Calculated properties

Crystal; Case; Method; Voronoi spin population of the atom [electrons]
diamond cubic Si; (Ga_{Si}–In_{Si}) defect complex, charge -1, spin 1/2, about C3v symmetry, nucleus: Si with 3 Si at 2.33 to 2.34 Å and 1 In at 2.52 Å, 4.2 Å from the atom with the most spin, mean of 3 alike; DD-PBE0 on HSE06 geometries; 0.032